DFT results

Within LDA, Co4PtNi3 (C2/m) (remark: doubtful: it includes the strain energy of another functional's geometry) is found to have a formation enthalpy of 0.04 eV per atom.